Simulation summary

We ran ωB97M-V//ωB97X-D3(BJ) on gaseous MgCp2(NH3) (name: amminebis(cyclopentadienyl)magnesium) and found that its carbon 2p content of the orbital vacated by vertical electron removal is 98 % and its rms radius of the orbital vacated by ionization without geometry relaxation is 2.6 angstrom.